DFT results

Within r²SCAN, ZrCuSi [P4/nmm] is found to have an interband ε2 at 0.5 eV of 16, an interband ε2 at 0.75 eV of 26, an interband ε2 at 1 eV of 11, an interband ε2 at 1.25 eV of 17, an interband ε2 at 1.5 eV of 15 and an interband ε2 at 2 eV of 17. Within r²SCAN+U, hexagonal Ce₃Cl₃O₆W [P6₃/m] is found to have a me* (∥ ab) of 24 m0 and a c-axis electron effective mass of 2.5 m0. Within r²SCAN, TaNb6Ru [I4/mmm] is found to have a modulus of elasticity in shear of 58.6 GPa, an elastic modulus of 160 GPa, a Poisson coefficient of 0.36, a density ρ of 10.1 g/cm³, a bulk modulus of 196 GPa and a universal anisotropy of 0.52. rhombohedral F₆GaV [R3̄] was studied in r²SCAN+U, where its magnitude of the V quadrupole coupling constant equals 10.3 MHz, its highest NQR transition frequency for V equals 2.20 MHz, its fluorine electric field gradient (Vzz) equals 12.3 ×10²¹ V/m² and its (Vxx − Vyy)/Vzz at the F site equals 0.11. tetragonal In₅Mg₂ [I4/mmm] was studied in r²SCAN, where its interband ε2 at 0.5 eV equals 62, its interband ε2 at 0.75 eV equals 59, its interband ε2 at 1 eV equals 60, its interband ε2 at 1.25 eV equals 44, its interband ε2 at 1.5 eV equals 61 and its interband ε2 at 2 eV equals 40. Within r²SCAN, orthorhombic Al₄CuLa [Cmcm] is found to have a lanthanum electric field gradient (Vzz) of 7.15 ×10²¹ V/m², a (Vxx − Vyy)/Vzz at the La site of 0.67, a magnitude of the La quadrupole coupling constant of 35.6 MHz, a highest NQR transition frequency for La of 7.27 MHz, a copper electric field gradient (Vzz) of 0.91 ×10²¹ V/m² and a (Vxx − Vyy)/Vzz at the Cu site of 0.45. triclinic C₁₇H₁₅ClO₃S [P1̄] was studied in r²SCAN+rVV10, where its formation energy relative to the convex hull equals 207 meV per atom, its cohesive energy Ec equals 5.01 eV per atom and its density ρ equals 1.56 g/cm³. orthorhombic Bi₃Nb₁₂Sb [Pmmm] was studied in r²SCAN (remark: metallic, and in good metals electrons carry most of the heat), where its bulk/shear modulus ratio equals 2.29, its longitudinal speed of sound equals 5.16 km/s, its transverse sound velocity equals 2.71 km/s, its vm equals 3.03 km/s, its Debye characteristic temperature equals 338 K and its κL,min equals 0.83 W/(m K). Within r²SCAN+rVV10, C22H36CuN6O12 [P-1] is found to have a separation of the two highest valence bands in the VBM spin channel of 0.30 eV and an energy separation between the spin-up and spin-down valence-band maxima of 0.28 eV. Within r²SCAN, hexagonal Ge₄Sn₂V₆Y [P6/mmm] is found to have a bulk resistivity times mean free path along the axis where the product is largest of 39.2 ×10⁻¹⁶ Ω m². Within r²SCAN, monoclinic CClEuO₂ [C2/m] is found to have an oxygen electric field gradient (Vzz) of -12.3 ×10²¹ V/m², a (Vxx − Vyy)/Vzz at the O site of 0.71, a magnitude of the O quadrupole coupling constant of 7.61 MHz, a highest NQR transition frequency for O of 2.11 MHz, a chlorine electric field gradient (Vzz) of -2.07 ×10²¹ V/m² and a (Vxx − Vyy)/Vzz at the Cl site of 0.07. Within r²SCAN+U, orthorhombic BaF₅V [P2₁2₁2₁] is found to have a bulk/shear modulus ratio of 1.75, a longitudinal speed of sound of 3.89 km/s, a transverse sound velocity of 2.22 km/s, a vm of 2.46 km/s, a Debye characteristic temperature of 302 K and a κL,min of 0.78 W/(m K). Nb6MoRu5 [Immm] was studied in r²SCAN, where its optical dielectric constant (real part, 633 nm) equals 12 and its imaginary permittivity ε″ at 633 nm equals 34. Within r²SCAN, CaIrGa4 [Cmcm] is found to have an interband ε2 at 3 eV of 14 and an interband ε2 at 5 eV of 6.3. Within r²SCAN+U+rVV10, monoclinic F₄NiSn [C2] is found to have an in-plane electron effective mass of 1.0 m0, a conduction-band density-of-states effective mass of 2.9 m0, a 300 K effective density of conduction-band states NC of 1.3e+20 per cm³, an energy separation to the next conduction band of the same spin of 0.46 eV, a separation between Ec↑ and Ec↓ of 0.05 eV and a valence-band hole effective mass of 1.6 m0. monoclinic In₃N₃Ti₄V₂ [C2/c] was studied in r²SCAN, where its DOS at EF equals 0.51 per eV per atom.